At the transition-state theory on RPBE with PBEsol's prefactor level, a single Co adatom on Ru(0001) with Co in a quarter of its top layer (remark: not checked against measurements; the added element's arrangement is assumed) shows a rate per path of hopping in the easiest direction (25 °C) of 1.4e+07 s⁻¹, a rate per path of hopping in the easiest direction (100 °C) of 1.6e+08 s⁻¹ and a rate per path of hopping in the easiest direction (250 °C) of 2.8e+09 s⁻¹.
At the HSE06+D3(BJ)//r²SCAN+rVV10 level, a lone Ge ad-atom directly on GaN(10-10), with no layer in between (remark: not checked against measurements; the adatom is metastable, as it's lower once it enters or rearranges the surface) shows an adsorption energy from the free atom (negative if bound) of -3.105 eV.
At the RPBE//r²SCAN+rVV10 level, the reaction Sn* + 4 F* + 3 SiI4(g) → Sn vacancy + SnFI3(g) + 3 SiFI3(g) at a top Sn atom (originally bonded to 5 O and 1 F) on fluorinated (110)-oriented rutile SnO$_2$ with a surface fluorine concentration of 9.3 atoms nm⁻² (surface area of 1.29 nm² per cell) (remark: r2SCAN+rVV10 missed its lab check on which materials etch; sensitive to the slab's thickness) shows an overall reaction energy per atom removed of -0.68 eV.
At the HSE level, a P vacancy near the interface of HfO$_2$ on InP(001) with In surface termination (distance into InP from interface 1 of 8.0 Å, interface 1 being the upper (001) face of InP with cation termination, against HfO$_2$, neighbours 4 In) (remark: one site in one model; a metastable level; this method missed its lab check) shows a transition level above valence band of InP (0/-1) of 0.94 eV, a transition level below conduction band of InP (0/-1) of 0.38 eV, a transition level above valence band of amorphous HfO2 (0/-1) of 2.74 eV and a transition level below conduction band of amorphous HfO2 (0/-1) of 2.82 eV.